Calculated properties

m-HfO$_{2}$ (111) slab in vacuum (P21/c, 5 cation layers), after adsorption of 6 H$_{2}$O per 49 Å² on each of the two surfaces | r²SCAN on r²SCAN+rVV10 geometries (remark: the same calculation in r2SCAN+rVV10 missed its lab check) | E$_{surf}$ (mean of both faces, relative to the crystal and free H2O at 0 K): -0.63 J/m² | average adsorption energy E$_{ads}$ per H$_{2}$O molecule, referenced to the clean slab (negative if favourable): -1.071 eV
the reaction Si3H8* → SiH3SiH2* + SiH3* on Si-terminated ZrSi2(021) (axes c < a < b) | rev-vdW-DF2 (remark: this method missed its lab check; a pose with a barely broken bond is lower; the saddle is mainly another motion than the bond's breaking) | E$_{a}$ from the adsorbed reactant: 0.10 eV
amorphous InGaZnO4 of low density (4.75 g/cm³), O atom (bonded to 2 Ga and 1 Zn at 1.81 to 1.96 Å) (the higher in coupling of 2 such), defect-free, quenched sample 5 | r²SCAN with semicore states (remark: such values missed their lab check; a learned potential made the glass) | oxygen-17 quadrupolar coupling C_Q: 5.06 MHz
a-InGaZnO (In:Ga:Zn = 4:2:3), O atom (bonded to 2 In and 2 Zn; 2.86 Å from the defect) at an O vacancy holding one H (charge -1; as H on metal; the missing O was bonded to 2 In and 1 Ga; nearest metals In at 1.9 Å, In at 2.1 Å, Ga at 2.9 Å, In at 3.1 Å and Ga at 3.2 Å) | HSE06 on r²SCAN geometries (remark: such values missed their lab check; a learned potential made the glass; it may ionize in a larger cell; metals trap two of the electrons, and in HSE06 such forms are almost never as stable as charge +1; includes a lasting rearrangement of the glass) | oxygen-17 quadrupolar coupling C_Q: -3.19 MHz
gas-phase dissociative electron attachment e⁻ + GeMe3(NH2) → GeMe2(NH2) + CH3⁻ | ωB97M-V//ωB97X-D3(BJ) (remark: not checked against measurements) | 0 K thermochemical threshold energy: 3.27 eV
gaseous B(CH2Ph)Cl2, name: (benzyl)dichloroborane | ωB97M-V//ωB97X-D3(BJ) | energy of the relaxed cation relative to the cation at the neutral geometry: -0.23 eV
hexagonal Ti$_{5}$Si$_{3}$ in P6$_{3}$/mcm, No. 193, solute Ru atoms, chemical potentials bounded by the elemental phases or spontaneous vacancy formation, competing compounds not considered | PBEsol on r²SCAN geometries (remark: the same calculation in r2SCAN missed its lab check) | activation energy for Ti-vacancy-mediated diffusion at equilibrium under Ti-rich conditions, referenced to the most stable site: 6.11 eV | Q (V_Ti mechanism, equilibrium, Si-rich, from the most stable site): 4.53 eV
wet-etch step in which aqueous OH⁻ breaks the Sn-O bond of the SnO$_{2}$ cluster model Sn(OH)$_{3}$-OSn(OH)$_{3}$, 3 additional explicit water molecules, 1 M etchant, hydrolysis | r²SCAN-D4/SMD//B3LYP-D4 (remark: this method missed its lab check; the change with temperature is unreliable; the metal has fewer neighbors than in many solids, so may react far more easily than its film; the metal may hold too few waters; ωB97M-V's barriers on metals are below measured ones; forms with a further bridge, which can be much lower, were left out) | log10 of the Eyring rate constant per bond (s⁻¹) at 80 °C and 1 M etchant: 6.6
the gas-phase reaction GeMe3(hmds) → GeMe3 + hmds, hmds: bis(trimethylsilyl)amido | a collision-limit estimate on r²SCAN-D4//PBE0-D3(BJ) (remark: not checked against measurements) | log10 of the upper-bound first-order rate constant (s⁻¹) in the high-pressure limit at 200 °C: -16.9 | log10 of the upper-bound first-order rate constant (s⁻¹) in the high-pressure limit at 300 °C: -10.3 | log10 of the upper-bound first-order rate constant (s⁻¹) in the high-pressure limit at 400 °C: -5.6
the reaction CH3CCHCCH* → CH3CCH* + CHC* on Si-terminated NiSi2(111) | r²SCAN+rVV10//rev-vdW-DF2 (remark: the same calculation in rev-vdW-DF2 missed its lab check) | E$_{a}$ from the adsorbed reactant: 2.10 eV
gas-phase reaction TaH4 → TaH3 + H | a collision-limit estimate on CCSD(T)//PBE0-D3(BJ) (remark: not checked against measurements; spin-orbit coupling is treated only roughly; the program warned about an electronic state) | log10 of the upper-bound first-order rate constant (s⁻¹) in the high-pressure limit at 200 °C: -16.8 | log10 of the upper-bound first-order rate constant (s⁻¹) in the high-pressure limit at 300 °C: -11.0 | log10 of the upper-bound first-order rate constant (s⁻¹) in the high-pressure limit at 400 °C: -6.9
non-crystalline Hf$_{0.5}$Zr$_{0.5}$O$_{2}$ layer over a non-crystalline SiO$_{2}$ underlayer, O atom (bonded to 2 Si at 1.63 to 1.64 Å with an angle of 129°; 6.0 Å into the amorphous SiO2 from the interface) in a stack | PBEsol ΔSCF on HSE06 geometries (remark: atoms' shifts narrowly missed their lab check; one small model of the interface; includes this model's interface dipole) | O 1s CLS vs. mean BE inside a-Hf$_{0.5}$Zr$_{0.5}$O$_{2}$: 1.74 eV | initial-state (IS) term of the O 1s core-level shift (CLS) with the mean line inside the amorphous Hf$_{0.5}$Zr$_{0.5}$O$_{2}$ taken as zero: 0.08 eV | core-hole screening contribution to the O 1s shift with respect to the average line in the interior of the amorphous Hf$_{0.5}$Zr$_{0.5}$O$_{2}$: 1.66 eV